Simulation summary

Formula & Symmetry & Method & Result \\
\hline
ZrRh₄Zn₂Si & P4/mmm & r²SCAN & unscreened intraband plasma energy 3.36 eV; unscreened plasma energy (minimum over polarisation directions) 3.00 eV; lowest plasmon energy ħω_pl 17.55 eV; solar absorptance of an opaque sample 46 %; visible light transmittance of a 10 nm film 18 %; spectral extent of optical hyperbolicity 0.00 eV \\
Sr₂Pd₅In₄ & Fmmm & r²SCAN & unscreened intraband plasma energy 3.39 eV; unscreened plasma energy (minimum over polarisation directions) 2.80 eV; lowest plasmon energy ħω_pl 9.03 eV; negative of the ratio of the real to the imaginary part of the permittivity at 633 nm 0.61; solar absorptance of an opaque sample 38 %; visible light transmittance of a 10 nm film 40 % \\
ZrNbTe4 & C2/m & r²SCAN+rVV10 & unscreened intraband plasma energy 3.36 eV; unscreened plasma energy (minimum over polarisation directions) 1.53 eV; lowest plasmon energy ħω_pl 17.63 eV; solar absorptance of an opaque sample 57 %; visible light transmittance of a 10 nm film 50 %; spectral extent of optical hyperbolicity 0.00 eV \\
Mg2PdBi & Pmma & r²SCAN & unscreened intraband plasma energy 5.86 eV; unscreened plasma energy (minimum over polarisation directions) 4.55 eV; lowest plasmon energy ħω_pl 10.40 eV; negative of the ratio of the real to the imaginary part of the permittivity at 633 nm 0.90; solar absorptance of an opaque sample 28 %; visible light transmittance of a 10 nm film 34 % \\
Y₂Rh₃Sn₅ & Cmc2₁ & r²SCAN & unscreened intraband plasma energy 3.21 eV; unscreened plasma energy (minimum over polarisation directions) 1.52 eV; lowest plasmon energy ħω_pl 15.86 eV; solar absorptance of an opaque sample 47 %; visible light transmittance of a 10 nm film 23 %; spectral extent of optical hyperbolicity 0.00 eV \\
SrAu₂ZnGe & Imm2 & r²SCAN & unscreened intraband plasma energy 4.95 eV; unscreened plasma energy (minimum over polarisation directions) 4.25 eV; lowest plasmon energy ħω_pl 11.45 eV; solar absorptance of an opaque sample 41 %; visible light transmittance of a 10 nm film 19 %; spectral extent of optical hyperbolicity 0.00 eV \\
Ba2NiRhSn4 & Amm2 & r²SCAN & unscreened intraband plasma energy 3.89 eV; unscreened plasma energy (minimum over polarisation directions) 2.86 eV; lowest plasmon energy ħω_pl 11.46 eV; solar absorptance of an opaque sample 50 %; visible light transmittance of a 10 nm film 35 %; spectral extent of optical hyperbolicity 0.00 eV \\
Sc₂HfAl₉ & P4/mmm & r²SCAN & unscreened intraband plasma energy 5.56 eV; unscreened plasma energy (minimum over polarisation directions) 5.50 eV; lowest plasmon energy ħω_pl 15.92 eV; solar absorptance of an opaque sample 40 %; visible light transmittance of a 10 nm film 15 %; spectral extent of optical hyperbolicity 0.00 eV \\
ScZrAg₂ & P4mm & r²SCAN & unscreened intraband plasma energy 3.52 eV; unscreened plasma energy (minimum over polarisation directions) 3.35 eV; lowest plasmon energy ħω_pl 11.21 eV; negative of the ratio of the real to the imaginary part of the permittivity at 633 nm 0.01; solar absorptance of an opaque sample 42 %; visible light transmittance of a 10 nm film 19 % \\
Sc₃Ir₂Ga₃ & P6̄2m & r²SCAN & unscreened intraband plasma energy 4.16 eV; unscreened plasma energy (minimum over polarisation directions) 3.53 eV; lowest plasmon energy ħω_pl 14.66 eV; negative of the ratio of the real to the imaginary part of the permittivity at 633 nm 0.48; solar absorptance of an opaque sample 33 %; visible light transmittance of a 10 nm film 28 % \\
PrCoAl₄ & Pmma & r²SCAN & unscreened intraband plasma energy 1.99 eV; unscreened plasma energy (minimum over polarisation directions) 1.81 eV; lowest plasmon energy ħω_pl 14.81 eV; solar absorptance of an opaque sample 43 %; visible light transmittance of a 10 nm film 20 %; spectral extent of optical hyperbolicity 0.00 eV \\
SrMgPt₂Ga₄ & Amm2 & r²SCAN & unscreened intraband plasma energy 4.60 eV; unscreened plasma energy (minimum over polarisation directions) 3.99 eV; lowest plasmon energy ħω_pl 13.94 eV; negative of the ratio of the real to the imaginary part of the permittivity at 633 nm 0.42; solar absorptance of an opaque sample 37 %; visible light transmittance of a 10 nm film 26 % \\
La₂Ni₂Sn & C2/c & r²SCAN & unscreened intraband plasma energy 1.82 eV; unscreened plasma energy (minimum over polarisation directions) 1.47 eV; lowest plasmon energy ħω_pl 12.65 eV; solar absorptance of an opaque sample 43 %; visible light transmittance of a 10 nm film 21 %; spectral extent of optical hyperbolicity 0.00 eV \\
Ti₃CrIn₂C₂ & P3m1 & r²SCAN & unscreened intraband plasma energy 3.37 eV; unscreened plasma energy (minimum over polarisation directions) 1.30 eV; lowest plasmon energy ħω_pl 15.24 eV; solar absorptance of an opaque sample 47 %; visible light transmittance of a 10 nm film 22 %; spectral extent of optical hyperbolicity 0.06 eV \\
SnSbSe4 & C2/m & r²SCAN+rVV10 & unscreened intraband plasma energy 2.75 eV; unscreened plasma energy (minimum over polarisation directions) 1.87 eV; lowest plasmon energy ħω_pl 0.83 eV; onset of interband transitions 0.95 eV; optical transparency window width ΔE above the plasmon 0.12 eV; solar absorptance of an opaque sample 67 % \\
Ni₃Cu₂Si₂ & R3̄m & r²SCAN & unscreened intraband plasma energy 5.70 eV; unscreened plasma energy (minimum over polarisation directions) 4.30 eV; lowest plasmon energy ħω_pl 17.94 eV; negative of the ratio of the real to the imaginary part of the permittivity at 633 nm 0.14; solar absorptance of an opaque sample 39 %; visible light transmittance of a 10 nm film 33 % \\